DFT results

SiO$_{2}$ on Si$_{0.75}$Ge$_{0.25}$(001) strained to the silicon lattice, Si dangling bond (backed by two Si and one Ge, a model of the Pb1 centre) near the interface, 1.0 Å into the Si0.75Ge0.25 from interface 1, total charge 0, reaction: Si-H + NH3 → Si-NH2 + H2 | RPBE (remark: one path at one site in one model; the bonds that change differ from those named; an end point may not be fully relaxed; not checked against measurements) | activation energy of the forward reaction: 1.95 eV | E$_{a}$,rev: 1.68 eV | E$_{FS}$ − E$_{IS}$: 0.27 eV